Q: What does transition-state theory on rev-vdW-DF2//r²SCAN+rVV10 give for the reaction O-H* + SiH3Cl → O-SiH3* + HCl (first ligand exchange) on α-cristobalite SiO₂(101) with a single-silanol density of 4.9 nm⁻² (cell area 1.63 nm²) (remark: r2SCAN+rVV10 missed its lab check on barriers)?
A: The decadic logarithm of the rate of passage over the barrier (s⁻¹ per empty site) starting from gas at 1 Torr and 100 °C is -5.7, the decadic logarithm of the rate of passage over the barrier (s⁻¹ per empty site) starting from gas at 1 Torr and 200 °C is -4.3, the decadic logarithm of the rate of passage over the barrier (s⁻¹ per empty site) starting from gas at 1 Torr and 300 °C is -3.3, the decadic logarithm of the rate of passage over the barrier (s⁻¹ per empty site) starting from gas at 1 Torr and 400 °C is -2.6, the log10 surface reaction rate constant (s⁻¹, from the adsorbed state, 100 °C) is 0.9 and the log10 surface reaction rate constant (s⁻¹, from the adsorbed state, 200 °C) is 3.1.

Task: estimate the transition-state theory on HSE06-D3(BJ)//r²SCAN+rVV10 with a ωB97M-V cluster correction result for the reaction O-H* + TiCl4 → O-TiCl3* + HCl (first ligand exchange) on 4H-SiC(0001) fully terminated by OH on the top-layer Si atoms, one per atom (cell area 0.98 nm²) (remark: r2SCAN+rVV10 missed its lab check on barriers; a higher saddle may lie on the way; on the hexagonally stacked one of this polytype's two terraces).
Answer: decadic logarithm of the rate of passage over the barrier (s⁻¹ per empty site) starting from gas at 1 Torr and 100 °C -4.0, decadic logarithm of the rate of passage over the barrier (s⁻¹ per empty site) starting from gas at 1 Torr and 200 °C -3.2, decadic logarithm of the rate of passage over the barrier (s⁻¹ per empty site) starting from gas at 1 Torr and 300 °C -2.7, decadic logarithm of the rate of passage over the barrier (s⁻¹ per empty site) starting from gas at 1 Torr and 400 °C -2.3, log10 surface reaction rate constant (s⁻¹, from the adsorbed state, 100 °C) 1.1 and log10 surface reaction rate constant (s⁻¹, from the adsorbed state, 200 °C) 3.1

Task: estimate the transition-state theory on r²SCAN+rVV10 result for the reaction PH3(g) + CH3* → PH2* + CH4(g) (exchange with a surface group; the molecule's H atom bonds to the surface group's C atom, and the rest of the molecule stays on the surface) at a surface Ga atom on otherwise clean GaSb(110) surface (H adsorbed on a neighbouring Sb atom, 1.58 nm² slab cell) (remark: not checked against measurements).
Answer: decadic logarithm of the rate per available site in 1/s, from the gas phase over the barrier, at 1 Torr and 400 °C -1.5, decadic logarithm of the rate per available site in 1/s, from the gas phase over the barrier, at 1 Torr and 550 °C -0.9, decadic logarithm of the rate per available site in 1/s, from the gas phase over the barrier, at 1 Torr and 700 °C -0.4, log10 k_ads→TS (k in s⁻¹) at 400 °C 3.0, log10 k_ads→TS (k in s⁻¹) at 550 °C 4.6 and log10 k_ads→TS (k in s⁻¹) at 700 °C 5.7

Task: estimate the transition-state theory on HSE06-D3(BJ)//r²SCAN+rVV10 result for the etch step PF3(g) → F (on 1 Al) + PF2 (on 1 Al and 1 O), with the surface's Al-O parted (PF3 breaking its P-F bond) on clean (0001) face of α-phase Al₂O₃ (cell area 1.37 nm²) (remark: not checked against measurements).
Answer: log base 10 of the number of barrier crossings per second per open site from the gas at 250 °C and 1 Torr 3.5, log base 10 of the number of barrier crossings per second per open site from the gas at 600 °C and 1 Torr 2.5, log10 of the elementary-step rate constant in s⁻¹ from the adsorbed state at T = 25 °C 4.8, log10 of the elementary-step rate constant in s⁻¹ from the adsorbed state at T = 250 °C 7.8 and log10 of the elementary-step rate constant in s⁻¹ from the adsorbed state at T = 600 °C 9.4

Q: What does transition-state theory on rev-vdW-DF2//r²SCAN+rVV10 give for the reaction H2 → H* + H* (dissociative adsorption) on InAs(110) surface, no adsorbates or surface termination groups (1.57 nm² supercell) (remark: r2SCAN+rVV10 missed its lab check on barriers)?
A: The decadic logarithm of the rate per available site in 1/s, from the gas phase over the barrier, at 1 Torr and 100 °C is -14.9, the decadic logarithm of the rate per available site in 1/s, from the gas phase over the barrier, at 1 Torr and 200 °C is -10.9, the decadic logarithm of the rate per available site in 1/s, from the gas phase over the barrier, at 1 Torr and 300 °C is -8.3 and the decadic logarithm of the rate per available site in 1/s, from the gas phase over the barrier, at 1 Torr and 400 °C is -6.4.

Task: estimate the transition-state theory on RPBE//r²SCAN+rVV10 result for the reaction O-Ta(NMe2)4* + H2O → O-Ta(NMe2)3(OH)* + HNMe2 (co-reactant's ligand exchange; following O-H* + Ta(NMe2)5 → O-Ta(NMe2)4* + HNMe2; the grafted Ta is bonded to one O of the surface) on hydroxylated hexagonal La2O3(0001), with 10.0 OH per nm² (1.20 nm² cell) (remark: r2SCAN+rVV10 missed its lab check on barriers; a higher saddle may lie on the way; the barrier may be largely the molecule's release from another site).
Answer: decadic logarithm of the rate per available site in 1/s, from the gas phase over the barrier, at 1 Torr and 100 °C -5.8, decadic logarithm of the rate per available site in 1/s, from the gas phase over the barrier, at 1 Torr and 200 °C -4.1, decadic logarithm of the rate per available site in 1/s, from the gas phase over the barrier, at 1 Torr and 300 °C -3.0, decadic logarithm of the rate per available site in 1/s, from the gas phase over the barrier, at 1 Torr and 400 °C -2.2, log10 k_ads→TS (k in s⁻¹) at 100 °C 1.7 and log10 k_ads→TS (k in s⁻¹) at 200 °C 4.1

Q: What does transition-state theory on RPBE//r²SCAN+rVV10 give for the etch step (*Ge)2(*GeBr)GeBr + HF(g) → (*Ge)2GeBrF + *GeHBr (HF breaking the Ge-Ge dimer bond) on Ge(100)-2×1 with the dangling bond of every dimer atom saturated by one Br (cell area 1.28 nm²) (remark: r2SCAN+rVV10 missed its lab check on barriers)?
A: The log base 10 of the number of barrier crossings per second per open site from the gas at 25 °C and 1 Torr is -32.2, the log base 10 of the number of barrier crossings per second per open site from the gas at 250 °C and 1 Torr is -17.2 and the log base 10 of the number of barrier crossings per second per open site from the gas at 600 °C and 1 Torr is -9.0.

Task: estimate the transition-state theory on RPBE//r²SCAN+rVV10 result for the ligand transfer O* + COCl2 → O-COCl* + Cl*, which hands Cl to a top Ti atom (originally bonded to 5 O) on bare rutile TiO2(110) (1.15 nm² cell) (remark: not checked against measurements; sensitive to the slab's thickness).
Answer: log10 of the rate in s⁻¹ at which a free site reacts over the barrier with the gas at 1 Torr, 150 °C -12.6, log10 of the rate in s⁻¹ at which a free site reacts over the barrier with the gas at 1 Torr, 250 °C -10.1 and log10 of the rate in s⁻¹ at which a free site reacts over the barrier with the gas at 1 Torr, 350 °C -8.4